Computed values

## Ir vacancy diffusion along the Σ3(112)[1$\bar{1}$0] symmetric tilt grain boundary in CsCl-type IrAl
PBEsol results
remark: not checked against measurements
segregation energy from the same defect in bulk IrAl (negative if bound): 0.22 eV